At the harmonic transition-state theory on RPBE//rev-vdW-DF2 level, the reaction Mo(CH2CHCH2)Cp(CO)2* → Mo(CH2CHCH2)Cp(CO)* + CO* on Mo(321) precovered with 1.8 (Cp) per nm² (1.67 nm² surface supercell) (remark: an adsorbate's ring lies on the surface, and has nearly left its metal; it may split as it lands; may be too fast, as any rise to the separated fragments isn't counted) shows a log10 of the forward rate constant in s⁻¹ (200 °C) of 9.5, a log10 of the forward rate constant in s⁻¹ (300 °C) of 10.2 and a log10 of the forward rate constant in s⁻¹ (400 °C) of 10.7.
At the harmonic transition-state theory on optB88-vdW//rev-vdW-DF2 level, Si2H6* → 2 SiH3* on acac-precovered Ir(111) (3.1 acac/nm²) (1.61 nm² cell, acac: acetylacetonate) (remark: the same calculation in rev-vdW-DF2 missed its lab check on clean surfaces' barriers; it may split as it lands; the layer has a lower arrangement that the search missed; the layer rearranges into a higher form than its reference, and a lower one may exist; the search may have missed a lower arrangement of the layer; the path may rise further; only an estimate, as no saddle converged) shows a log10 of the forward rate constant in s⁻¹ (200 °C) of 3.6, a log10 of the forward rate constant in s⁻¹ (300 °C) of 4.8 and a log10 of the forward rate constant in s⁻¹ (400 °C) of 5.7.